| formula | space group | experimental value | functional | formation enthalpy [eV/atom] |
|---|---|---|---|---|
| Ag4Se5Te | I4/m, No. 87 | - | r2SCAN | -0.08 |
| Ca2CdS4Zn | I-42m, No. 121 | - | r2SCAN | -1.47 |
| CaNaO6Ta2 | R32, No. 155 | - | r2SCAN | -3.01 |
| B2BaSe6 | Cmce, No. 64 | - | r2SCAN | -0.70 |
| AlIr4Sc3 | Pmmm, No. 47 | - | r2SCAN | -1.08 |
| Bi4O11Ta2 | P-1, No. 2 | - | r2SCANh | -2.08 |
| rocksalt protactinium nitride | - | - | r2SCAN+rVV10 | -1.85 |
| Bi2Cs5 | Ibam, No. 72 | - | r2SCAN | -0.47 |
| CuS3Sb | R-3, No. 148 | - | HSE06+D3 | -0.22 |
| beta-chromium(II) diphosphate | - | - | r2SCAN+U | -2.33 |
| Mg3S2Se | Cc, No. 9 | - | r2SCAN+rVV10 | -1.57 |
| cerium orthophosphate (CePO4) | P6222, No. 180 | CePO4 (monazite, P21/c): formation enthalpy -1978 kJ/mol (298 K) | r2SCAN+rVV10 | -3.23 |